Simulation summary

When Ir2P in Fm-3m is calculated with PBEsol, the ρ$_{el}$-ph (T = 300 K, lowest-resistivity direction) is 4.11 μΩ cm, the ratio of the largest to the smallest principal resistivity is 1.00, the phonon contribution to the electrical resistivity at 77 K (Ziman formula) is 0.69 μΩ cm, the relative temperature coefficient of the electron-phonon resistivity, d(ln ρ)/dT, at 300 K is 0.366 % per K, the Drude relaxation time at 300 K is 19.4 fs and the plasma frequency (PBEsol) is 7.83 eV.
When D1a WNi$_{4}$ is calculated with PBEsol, the ρ$_{el}$-ph (T = 300 K, lowest-resistivity direction) is 19.58 μΩ cm, the ratio of the largest to the smallest principal resistivity is 1.65, the phonon contribution to the electrical resistivity at 77 K (Ziman formula) is 3.04 μΩ cm, the relative temperature coefficient of the electron-phonon resistivity, d(ln ρ)/dT, at 300 K is 0.381 % per K, the Drude relaxation time at 300 K is 17.4 fs and the plasma frequency (PBEsol) is 3.25 eV.
We ran PBEsol on Ti$_{2}$NH in P2$_{1}$/m and found that its ρ$_{el}$-ph (T = 300 K, lowest-resistivity direction) is 15.27 μΩ cm, its ratio of the largest to the smallest principal resistivity is 1.28, its phonon contribution to the electrical resistivity at 77 K (Ziman formula) is 1.01 μΩ cm, its relative temperature coefficient of the electron-phonon resistivity, d(ln ρ)/dT, at 300 K is 0.466 % per K, its Drude relaxation time at 300 K is 28.2 fs and its plasma frequency (PBEsol) is 3.12 eV.
When titanium niobium gallium boride (Ti$_{2}$NbGaB$_{4}$) in P3m1 is calculated with PBEsol, the ρ$_{el}$-ph (T = 300 K, lowest-resistivity direction) is 21.55 μΩ cm, the ratio of the largest to the smallest principal resistivity is 1.40, the phonon contribution to the electrical resistivity at 77 K (Ziman formula) is 1.95 μΩ cm, the relative temperature coefficient of the electron-phonon resistivity, d(ln ρ)/dT, at 300 K is 0.45 % per K, the Drude relaxation time at 300 K is 25.5 fs and the plasma frequency (PBEsol) is 2.84 eV.